According to r2SCAN meta-GGA, KBe2H5 [C2] has a principal component of the electric field gradient at the potassium site of 1.13 ×10²¹ V/m², a potassium electric field gradient (EFG) asymmetry parameter of 0.23, a magnitude of the K quadrupole coupling constant of 1.65 MHz, a highest-frequency K NQR line of 0.830 MHz, a principal component of the electric field gradient at the beryllium site of -0.47 ×10²¹ V/m² and a beryllium electric field gradient (EFG) asymmetry parameter of 0.30.
According to r2SCAN meta-GGA, tetragonal Fe1 Hf1 Mn1 Nb1 [P4mm] has a principal component of the electric field gradient at the iron site of -0.64 ×10²¹ V/m² and an iron electric field gradient (EFG) asymmetry parameter of 0.00.